{"compound": "BaSrZn₂", "space_group": "Pmc2₁, #26", "method": "DFT-r2SCAN", "Drude plasma frequency [eV]": 1.71, "root-mean-square Fermi velocity [×10⁵ m/s]": 3.00, "ρ_0 × λ [×10⁻¹⁶ Ω m²]": 58.1, "smallest intraband plasma frequency [eV]": 0.88, "largest intraband plasma frequency [eV]": 2.57, "ρλ along the most favorable axis [×10⁻¹⁶ Ω m²]": 29.6}
{"compound": "Sr₂CuSi", "space_group": "Amm2, #38", "method": "DFT-r2SCAN", "Drude plasma frequency [eV]": 2.28, "root-mean-square Fermi velocity [×10⁵ m/s]": 3.49, "ρ_0 × λ [×10⁻¹⁶ Ω m²]": 34.3, "smallest intraband plasma frequency [eV]": 1.10, "largest intraband plasma frequency [eV]": 3.18, "ρλ along the most favorable axis [×10⁻¹⁶ Ω m²]": 18.5}
{"compound": "Y₆Pt₂AsSe₃", "space_group": "C2/m, #12", "method": "DFT-r2SCAN", "Drude plasma frequency [eV]": 1.57, "root-mean-square Fermi velocity [×10⁵ m/s]": 3.08, "ρ_0 × λ [×10⁻¹⁶ Ω m²]": 69.0, "smallest intraband plasma frequency [eV]": 1.07, "largest intraband plasma frequency [eV]": 2.24, "ρλ along the most favorable axis [×10⁻¹⁶ Ω m²]": 37.6}
{"compound": "Sm₇Rh₃", "space_group": "P6₃mc, #186", "method": "DFT-r2SCAN", "Drude plasma frequency [eV]": 1.20, "root-mean-square Fermi velocity [×10⁵ m/s]": 1.35}
{"compound": "La3BCCl3", "space_group": "P-1", "method": "DFT-r2SCAN", "Drude plasma frequency [eV]": 1.30, "root-mean-square Fermi velocity [×10⁵ m/s]": 2.81, "ρ_0 × λ [×10⁻¹⁶ Ω m²]": 83.3, "smallest intraband plasma frequency [eV]": 0.48, "largest intraband plasma frequency [eV]": 2.12, "ρλ along the most favorable axis [×10⁻¹⁶ Ω m²]": 31.7}
{"compound": "Ba₄MgCd", "space_group": "P4/mmm, #123", "method": "DFT-r2SCAN", "Drude plasma frequency [eV]": 2.58, "root-mean-square Fermi velocity [×10⁵ m/s]": 3.95, "ρ_0 × λ [×10⁻¹⁶ Ω m²]": 30.3, "smallest intraband plasma frequency [eV]": 1.03, "largest intraband plasma frequency [eV]": 3.08, "ρλ along the most favorable axis [×10⁻¹⁶ Ω m²]": 21.8}
{"compound": "La₆GeP₄", "space_group": "Cmcm, #63", "method": "r²SCAN+rVV10", "Drude plasma frequency [eV]": 1.82, "root-mean-square Fermi velocity [×10⁵ m/s]": 3.46, "ρ_0 × λ [×10⁻¹⁶ Ω m²]": 56.9, "smallest intraband plasma frequency [eV]": 0.31, "largest intraband plasma frequency [eV]": 2.33, "ρλ along the most favorable axis [×10⁻¹⁶ Ω m²]": 33.5}
{"compound": "CrMnRuGe", "space_group": "I4̄m2, #119", "method": "DFT-r2SCAN", "Drude plasma frequency [eV]": 3.29, "root-mean-square Fermi velocity [×10⁵ m/s]": 3.85, "ρ_0 × λ [×10⁻¹⁶ Ω m²]": 19.1, "smallest intraband plasma frequency [eV]": 2.96, "largest intraband plasma frequency [eV]": 3.87, "ρλ along the most favorable axis [×10⁻¹⁶ Ω m²]": 15.5}
{"compound": "Ba₂RhGe", "space_group": "R3m, #160", "method": "r²SCAN+rVV10", "Drude plasma frequency [eV]": 2.50, "root-mean-square Fermi velocity [×10⁵ m/s]": 3.01, "ρ_0 × λ [×10⁻¹⁶ Ω m²]": 28.5, "smallest intraband plasma frequency [eV]": 0.79, "largest intraband plasma frequency [eV]": 3.01, "ρλ along the most favorable axis [×10⁻¹⁶ Ω m²]": 20.2}
{"compound": "Y₂MgCo₉", "space_group": "R3m, #160", "method": "DFT-r2SCAN", "Drude plasma frequency [eV]": 3.14, "root-mean-square Fermi velocity [×10⁵ m/s]": 2.85, "ρ_0 × λ [×10⁻¹⁶ Ω m²]": 17.7, "smallest intraband plasma frequency [eV]": 3.13, "largest intraband plasma frequency [eV]": 3.14, "ρλ along the most favorable axis [×10⁻¹⁶ Ω m²]": 16.2}
{"compound": "Sr5In2As", "space_group": "I4/mcm", "method": "DFT-r2SCAN", "Drude plasma frequency [eV]": 1.65, "root-mean-square Fermi velocity [×10⁵ m/s]": 2.58, "ρ_0 × λ [×10⁻¹⁶ Ω m²]": 57.0, "smallest intraband plasma frequency [eV]": 0.48, "largest intraband plasma frequency [eV]": 1.99, "ρλ along the most favorable axis [×10⁻¹⁶ Ω m²]": 40.5}
{"compound": "HfRuRhSn", "space_group": "I4̄m2, #119", "method": "DFT-r2SCAN", "Drude plasma frequency [eV]": 4.44, "root-mean-square Fermi velocity [×10⁵ m/s]": 7.01, "ρ_0 × λ [×10⁻¹⁶ Ω m²]": 17.6, "smallest intraband plasma frequency [eV]": 1.49, "largest intraband plasma frequency [eV]": 7.39, "ρλ along the most favorable axis [×10⁻¹⁶ Ω m²]": 6.33}
{"compound": "Y2NiP", "space_group": "P21/m", "method": "DFT-r2SCAN", "Drude plasma frequency [eV]": 0.92, "root-mean-square Fermi velocity [×10⁵ m/s]": 1.81, "ρ_0 × λ [×10⁻¹⁶ Ω m²]": 124, "smallest intraband plasma frequency [eV]": 0.61, "largest intraband plasma frequency [eV]": 1.33, "ρλ along the most favorable axis [×10⁻¹⁶ Ω m²]": 69.8}
{"compound": "La₂ZnAl₂", "space_group": "C2/m, #12", "method": "DFT-r2SCAN", "Drude plasma frequency [eV]": 2.14, "root-mean-square Fermi velocity [×10⁵ m/s]": 2.97, "ρ_0 × λ [×10⁻¹⁶ Ω m²]": 34.6, "smallest intraband plasma frequency [eV]": 1.86, "largest intraband plasma frequency [eV]": 2.36, "ρλ along the most favorable axis [×10⁻¹⁶ Ω m²]": 28.0}
{"compound": "Ba₄Ga₄Al", "space_group": "P4₂/n, #86", "method": "DFT-r2SCAN", "Drude plasma frequency [eV]": 1.30, "root-mean-square Fermi velocity [×10⁵ m/s]": 2.72, "ρ_0 × λ [×10⁻¹⁶ Ω m²]": 83.1, "smallest intraband plasma frequency [eV]": 0.52, "largest intraband plasma frequency [eV]": 2.13, "ρλ along the most favorable axis [×10⁻¹⁶ Ω m²]": 32.1}
{"compound": "Cs₄Rb₂AuO", "space_group": "Cm, #8", "method": "DFT-r2SCAN", "Drude plasma frequency [eV]": 1.22, "root-mean-square Fermi velocity [×10⁵ m/s]": 3.01, "ρ_0 × λ [×10⁻¹⁶ Ω m²]": 109, "smallest intraband plasma frequency [eV]": 1.07, "largest intraband plasma frequency [eV]": 1.38, "ρλ along the most favorable axis [×10⁻¹⁶ Ω m²]": 88.0}
{"compound": "BaSr₂Mg₂", "space_group": "Cmcm, #63", "method": "DFT-r2SCAN", "Drude plasma frequency [eV]": 2.26, "root-mean-square Fermi velocity [×10⁵ m/s]": 3.79, "ρ_0 × λ [×10⁻¹⁶ Ω m²]": 40.6, "smallest intraband plasma frequency [eV]": 1.01, "largest intraband plasma frequency [eV]": 3.30, "ρλ along the most favorable axis [×10⁻¹⁶ Ω m²]": 21.3}
{"compound": "FeRuAl₂", "space_group": "I4/mmm, #139", "method": "DFT-r2SCAN", "Drude plasma frequency [eV]": 4.03, "root-mean-square Fermi velocity [×10⁵ m/s]": 3.46, "ρ_0 × λ [×10⁻¹⁶ Ω m²]": 12.1, "smallest intraband plasma frequency [eV]": 2.29, "largest intraband plasma frequency [eV]": 4.66, "ρλ along the most favorable axis [×10⁻¹⁶ Ω m²]": 9.08}
{"compound": "Li₂AgNpSe₄", "space_group": "P2/m, #10", "method": "DFT-r2SCAN", "Drude plasma frequency [eV]": 1.68, "root-mean-square Fermi velocity [×10⁵ m/s]": 2.58, "ρ_0 × λ [×10⁻¹⁶ Ω m²]": 47.5, "smallest intraband plasma frequency [eV]": 1.35, "largest intraband plasma frequency [eV]": 2.11, "ρλ along the most favorable axis [×10⁻¹⁶ Ω m²]": 31.9}
{"compound": "Sr₄IrGe", "space_group": "C2/c, #15", "method": "DFT-r2SCAN", "Drude plasma frequency [eV]": 1.37, "root-mean-square Fermi velocity [×10⁵ m/s]": 2.90, "ρ_0 × λ [×10⁻¹⁶ Ω m²]": 85.8, "smallest intraband plasma frequency [eV]": 0.81, "largest intraband plasma frequency [eV]": 1.91, "ρλ along the most favorable axis [×10⁻¹⁶ Ω m²]": 51.9}
{"compound": "Ba6PtAs2", "space_group": "C2/m", "method": "r²SCAN+rVV10", "Drude plasma frequency [eV]": 1.03, "root-mean-square Fermi velocity [×10⁵ m/s]": 2.71, "ρ_0 × λ [×10⁻¹⁶ Ω m²]": 131, "smallest intraband plasma frequency [eV]": 0.72, "largest intraband plasma frequency [eV]": 1.25, "ρλ along the most favorable axis [×10⁻¹⁶ Ω m²]": 84.1}